DFT (LDA) predicts that triclinic SnGe₂Te₂Se in P1 (remark: doubtful: it includes the strain energy of another functional's geometry) has an energy of mixing from SnGe2Te3 and SnGe2Se3 in the Cm structure of 10.55 meV/atom.